Crystal & Space group & Method & Remark & Magnetic moment [μB per atom] & experiment \\
\hline
monoclinic Cs$_2$NaVO$_4$ & #11 & r2SCAN & - & 0.00 & - \\
Ir4DyB4 & No. 86 & PBE & 4f moments left out & 0.00 & - \\
RbNi2Se2 & I4/mmm & r2SCAN & - & 0.48 & - \\
orthorhombic TcMnAs & #62 & r2SCAN & - & 0.00 & - \\
rhombohedral KCuNiF$_6$ & #166 & r2SCAN+U & - & 0.00 & - \\
Ce2Co2In & P4/mbm & r2SCAN & - & 0.00 & - \\
monoclinic Ni(NH$_3$)$_2$Cl$_2$ & #8 & HSE06+D3 & - & 0.00 & - \\
trigonal Ge$_2$Sb$_2$Te$_2$Se$_3$ & #164 & r2SCAN+D4 & - & 0.00 & - \\
NpIn3 & Pm-3m & r2SCAN & - & 0.00 & - \\
orthorhombic Rb$_2$Be$_2$O$_3$ & #62 & r2SCAN+rVV10 & - & 0.00 & - \\
orthorhombic LuNiSi & #62 & PBE & - & 0.00 & - \\
rhombohedral Cu$_2$MgMn$_3$O$_8$ & #166 & r2SCAN+rVV10 & - & 0.64 & CuMg0.5Mn1.5O4 (alloy, spinel, Fd-3m): saturation moment per atom = 0.546 μB (4.2 K, treated at 700 C in N2, cooled very slowly) \\
BaAl2S4 & I-4 & r2SCAN+rVV10 & - & 0.00 & - \\
Cs3MnO4 & I-42m & PBE & - & 0.00 & - \\
orthorhombic Li$_2$PtO$_2$ & #71 & HSE06 & - & 0.00 & - \\
hexagonal TlCuTe & #194 & r2SCAN+rVV10 & - & 0.00 & - \\
NiGeTe & Pca21 & r2SCAN+rVV10 & - & 0.00 & - \\
monoclinic TlBO$_3$ & #15 & r2SCANh & - & 0.00 & - \\
monoclinic SrCuScS$_3$ & #11 & HSEsol & - & 0.00 & - \\
orthorhombic Ce$_2$NCl$_3$ & #72 & r2SCAN & the magnetic order is undecided & 0.00 & - \\
hexagonal SrAgBi & #186 & r2SCAN & - & 0.00 & - \\
rhombohedral CrB$_2$ & #166 & r2SCAN & - & 0.00 & - \\
orthorhombic Rb$_2$Mg$_2$AsP & #38 & r2SCAN+rVV10 & - & 0.00 & - \\
LiCrMnGe & F-43m & r2SCAN & - & 0.06 & - \\